Calculated properties

Formula & System & Method & Remark & Result \\
\hline
hydroxylated monoclinic HfO2(001), with 7.6 bridging OH per nm², then modified (OH replaced by F: 0.9 per nm²) & recoil ejection of Hf from the surface, kick along the outward normal to the Hf atom, which has 5 Hf-O and 1 Hf-F bonds to the surface and lies 1.75 Å below the highest atom, 1.06 nm² cell at 0 K, one trajectory after a recoil of 17.22 eV, the departing fragment being the kicked atoms with any ligands that hung on them, less any that have broken away & r²SCAN molecular dynamics & may be off, as the trajectory didn't conserve energy well & Δz(t = 13.3 fs) of the outgoing fragment 0.56 Å; Δz(t = 25.3 fs) of the outgoing fragment 1.01 Å; Δz(t = 40.3 fs) of the outgoing fragment 1.50 Å; Δz(t = 58.3 fs) of the outgoing fragment 2.03 Å; Δz(t = 77.8 fs) of the outgoing fragment 2.52 Å; Δz(t = 103.3 fs) of the outgoing fragment 3.01 Å \\
α-cristobalite SiO2(101) with 4.9 Si-CH3 per nm² & recoil ejection of Si(CH3) from the surface, kick along the outward normal to the group Si(CH3) as a whole, which has 3 Si-O bonds to the surface and whose Si lies 2.42 Å below the highest atom, 1.63 nm² cell at 0 K, one trajectory after a recoil of 27.35 eV, the departing fragment being the kicked atoms with any ligands that hung on them, less any that have broken away & r²SCAN molecular dynamics & - & Δz(t = 259.41 fs) of the outgoing fragment 3.50 Å; Δz(t = 302.91 fs) of the outgoing fragment 4.01 Å \\